Simulation summary

crystal & space group & system & theory & remark & result \\
\hline
Si-O bond breaking by H3PO4 in the water-solvated Si(CH3)2(OH)-OH cluster model of a low-permittivity organosilicate & - & 3 additional explicit water molecules, 1 M etchant, direct pathway without adduct formation & ωB97M-V/C-PCM//B3LYP-D4 & this method missed its lab check & ΔG of the reactant complex vs. separated reactants (25 °C) 11.2 kJ/mol; Gibbs free energy of the transition state (Si–O formation, Si–O cleavage and 2 H transfers) relative to the separated reactants at 25 °C 92.9 kJ/mol; Gibbs free energy of the product complex relative to the separated reactants at 25 °C -0.7 kJ/mol \\
gas-phase reaction Zn(NMe2)2 + NH3 → Zn(NH2)(NMe2) + HNMe2 & - & - & CCSD(T)//PBE0-D3(BJ) & not checked against measurements & reaction enthalpy at 298 K -2.8 kJ/mol \\
the gas-phase dissociative ionization e⁻ + SnMe2(OH) → SnMe2 + OH⁺ + 2 e⁻ & - & - & CCSD(T)//ωB97X-D3(BJ) & not checked against measurements & 0 K thermochemical threshold energy 15.75 eV \\
β-Mo2N(001) surface reaction Mo(NH)F(ad) + H(ad) → Mo(NH)(ad) + HF(ad) (Mo/N termination) & - & - & harmonic transition-state theory on rev-vdW-DF2 & this method missed its lab check on barriers; the barrier may be far too high, as the path may not begin at the reactant's lowest pose & log10(kf/s⁻¹) at 200 °C, per site at unit coverages -16.8; log10(kf/s⁻¹) at 300 °C, per site at unit coverages -11.4; log10(kf/s⁻¹) at 400 °C, per site at unit coverages -7.6 \\
interstitial O in a non-crystalline In-Ga-Zn mixed oxide (In:Ga:Zn = 2:3:1 by moles of metal) & - & site hosting a peroxide anion at net defect charge 0, cation–O distances 1.97 Å (Ga), 2.33 and 2.58 Å (both In) for one atom, 2.29 and 2.43 Å (both In) for the other & r²SCAN & a learned potential made the glass; not checked against measurements, and a related check on crystals missed; a single hole may be bound too weakly; one site in one model & transition level ε(−/0) measured down from the CBM 0.90 eV; transition level ε(2−/−) measured down from the CBM 1.24 eV; transition level ε(−/0) measured from the VBM 0.80 eV; transition level ε(2−/−) measured from the VBM 0.46 eV \\
gaseous Ir(Me-amd)(cod) & - & name: (1,5-cyclooctadiene)(N,N'-dimethylacetamidinato)iridium & r²SCAN-D4//ωB97X-D3(BJ) & not checked against measurements; more diffuse functions might bind the anion more; the ion is at best metastable; a dipole-bound anion wouldn't show in this basis & adiabatic electron affinity -0.09 eV \\
amorphous In-Ga-Zn oxide (In:Ga:Zn = 2:1:1) & - & Ga atom (bonded to 5 O; to 6 O without the defect; 2.45 Å from the defect) at an O vacancy holding two H (charge +2; as one H on metal and a hydroxyl; the missing O was bonded to 1 In, 1 Ga and 2 Zn; nearest metals In at 1.8 Å, Zn at 2.0 Å, Zn at 2.2 Å, Ga at 2.4 Å and Zn at 3.6 Å) & HSE06 on r²SCAN geometries & such values missed their lab check; a learned potential made the glass & ⁷¹Ga QCC (C_Q) 16.7 MHz \\
gas-phase reaction Hf(NMe2)4(NH3) → Hf(NMe2)4 + NH3 & - & - & a collision-limit estimate on ωB97M(2)//PBE0-D3(BJ) & not checked against measurements & upper-bound log10 k(p→∞) at 200 °C, with k in s⁻¹ 12.9 \\
V_O with 2 N substituting for 2 adjacent O, near the amorphous HfO2/amorphous InGa3Zn2O8 interface & - & a-InGa3Zn2O8 side of interface 1, d = 0.7 Å & HSE06 & one site in one model; the glass itself may hold the carrier; the defect moves or rebonds away from this site; includes a wider rearrangement of the stack; this method missed its lab check & defect level (+3/+2) above EV of a-InGa3Zn2O8 2.27 eV; defect level (+3/0) above EV of a-InGa3Zn2O8 2.27 eV; defect level (+2/0) above EV of a-InGa3Zn2O8 2.28 eV \\
decomposition of adsorbed Ir(CH2CHCH2)(CH2CHCH) to adsorbed Ir(CH2CHCH2) and adsorbed CH2CHCH on the Ir(211) surface & - & - & optB88-vdW//rev-vdW-DF2 & this method puts whole depositions too far uphill & reaction energy with each species adsorbed separately -0.42 eV \\
an isolated pair of neutral He and Cs atoms & - & lowest electronic state found, relative to the separate atoms & scalar-relativistic Hartree-Fock & not checked against measurements & interaction energy ΔE_int at 1.4 Å 10.15 eV; interaction energy ΔE_int at 1.5 Å 7.533 eV; interaction energy ΔE_int at 1.6 Å 5.562 eV; interaction energy ΔE_int at 1.8 Å 2.988 eV; interaction energy ΔE_int at 2 Å 1.591 eV; interaction energy ΔE_int at 2.2 Å 0.857 eV \\
BuPO3H2 adsorbed on Si(100)-(2×1), with one OH and one H on each dimer, and every OH on the same side of the row & - & coverage 0.42 per nm², intact & r²SCAN+rVV10 & not checked against measurements & adsorption energy E_ads (negative = exothermic) -1.19 eV \\
CuAl2 & I4/mcm & (211) surface, outer planes as cut: Cu/Cu/Al/Al at depths of 0.0/1.2/1.4/1.7 Å, axes: 6.0 × 6.0 × 4.9 Å & optB88-vdW//rev-vdW-DF2 & not checked against measurements & surface energy (at mid-range chemical potentials) 1.55 J m-2 \\
gaseous YBr & - & - & ωB97M-V//PBE0-D3(BJ) & - & singlet–triplet splitting, ET − ES 65.8 kJ/mol \\
amorphous In-Ga-Zn oxide (In:Ga:Zn = 5:1:6) & - & O atom (bonded to 1 In and 3 Zn; 2.92 Å from the defect) at an O vacancy holding one H (charge +1; as H on metal; the missing O was bonded to 2 In and 2 Zn; nearest metals Zn at 2.0 Å, In at 2.3 Å, Zn at 2.4 Å, In at 2.5 Å and Zn at 2.9 Å) & HSE06 on r²SCAN geometries & such values missed their lab check; a learned potential made the glass & C_Q(¹⁷O) 1.61 MHz \\
SiCl* + H* → HCl* + Si* on tetragonal WSi2 (112), Si-terminated surface & - & - & r²SCAN+rVV10//rev-vdW-DF2 & the same calculation in rev-vdW-DF2 missed its lab check & Ea relative to separately adsorbed reactants 1.88 eV \\